DFT results

compound  symmetry  case  method  volume [Å³ per atom]
cubic NaFe4Sb12 (sodium iron antimonide)  Im-3  +4.5% biaxial strain in the (001) plane  DFT-PBE  24.6